{"compound": "Si2Te5", "space_group": "C2/m", "method": "LAK", "DOS near E_F (about ±0.2 eV) [states/eV per atom]": 0.214}
{"compound": "Ti3RuPt2Si3", "space_group": "P3m1", "method": "LDA", "remark": "doubtful: the average over energy may be far from the value at the Fermi level itself, and can even change the other way", "DOS near E_F (about ±0.2 eV) [states/eV per atom]": 0.564}
{"compound": "VTiMoS6", "space_group": "P3m1", "system": "on the lattice of WTiMoS6", "method": "LDA", "DOS near E_F (about ±0.2 eV) [states/eV per atom]": 0.440, "degree of spin polarisation around E_F [%]": -6.34, "largest local magnetic moment (spin contribution) [Bohr magnetons]": 0.148}
{"compound": "Mn2Hf3Si4", "space_group": "C2/m", "system": "+2.25% biaxial strain in the (001) plane", "method": "OFR2", "DOS near E_F (about ±0.2 eV) [states/eV per atom]": 0.544}
{"compound": "VCo3", "space_group": "Pm-3m", "system": "+1% biaxial strain in the (111) plane", "method": "HSE06", "DOS near E_F (about ±0.2 eV) [states/eV per atom]": 0.314, "avg. Fermi velocity v_F [10⁵ m/s]": 4.922}
{"compound": "Ba2Li6In", "space_group": "P-3m1", "method": "HSE06", "remark": "doubtful: the k-mesh, or the interpolation on it, may be too coarse", "DOS near E_F (about ±0.2 eV) [states/eV per atom]": 0.459}
{"compound": "Nb2Co", "space_group": "P-3m1", "method": "r2SCAN", "DOS near E_F (about ±0.2 eV) [states/eV per atom]": 0.743, "degree of spin polarisation around E_F [%]": 30.01, "largest local magnetic moment (spin contribution) [Bohr magnetons]": 1.495}
{"compound": "La2BiO2", "space_group": "I4/mmm", "method": "HSE06", "DOS near E_F (about ±0.2 eV) [states/eV per atom]": 0.125}
{"compound": "ThSi2-type BaGe2", "space_group": "I41/amd", "method": "PBEsol", "DOS near E_F (about ±0.2 eV) [states/eV per atom]": 0.354}
{"compound": "NbRu4Al3", "space_group": "Cmmm", "method": "rMS-RPBEl", "DOS near E_F (about ±0.2 eV) [states/eV per atom]": 0.438}
{"compound": "Ti2ZnN", "space_group": "R-3m", "system": "+0.8% uniaxial strain along [1-100]", "method": "OFR2", "DOS near E_F (about ±0.2 eV) [states/eV per atom]": 0.639, "avg. Fermi velocity v_F [10⁵ m/s]": 2.949}
{"compound": "LaAuGa", "space_group": "P63/mmc", "method": "PBEsol", "DOS near E_F (about ±0.2 eV) [states/eV per atom]": 0.724, "arithmetic mean of the Voigt and Reuss shear moduli [GPa]": 37.21, "E_VRH [GPa]": 96.66, "VRH Poisson's ratio": 0.299, "v_L (polycrystal) [km s⁻¹]": 3.626, "transverse sound velocity v_t of the polycrystalline aggregate [km s⁻¹]": 1.942}
{"compound": "Mo2Al3", "space_group": "I4/mmm", "method": "r2SCAN+rVV10", "remark": "doubtful", "DOS near E_F (about ±0.2 eV) [states/eV per atom]": 0.459}
{"compound": "MnGeSe3", "space_group": "Cmcm", "method": "r2SCAN", "DOS near E_F (about ±0.2 eV) [states/eV per atom]": 0.502, "degree of spin polarisation around E_F [%]": 43.41, "largest local magnetic moment (spin contribution) [Bohr magnetons]": 3.652}
{"compound": "rock-salt ZrC", "space_group": "Fm-3m", "method": "LDA (VWN)+SOC", "DOS near E_F (about ±0.2 eV) [states/eV per atom]": 0.152, "avg. Fermi velocity v_F [10⁵ m/s]": 5.365}
{"compound": "ZrNi2Si2", "space_group": "I4/mmm", "method": "r2SCAN", "DOS near E_F (about ±0.2 eV) [states/eV per atom]": 0.542}